First-principles data

crystal; symmetry; case; method; average DOS within approximately ±0.2 eV of the Fermi level [states/eV per atom]; degree of spin polarisation around E_F [%]; maximum site-projected spin moment [Bohr magnetons]
Fe₇Pd₂; P-3m1, trigonal; on the lattice of Fe7Co2; LDA; 1.425; -19.02; 2.271
MnCo4Ga3; Pmmm; -; PBEsol; 0.553; 43.56; 2.822